Li2 Na2 S7 Se1 V4 in #8 was studied in HSE12 (remark: doubtful: it includes the strain energy of another functional's geometry), where its mixing enthalpy with respect to P-3m1 NaLiV2S4 and P-3m1 NaLiV2Se4 equals 4.916 meV per atom.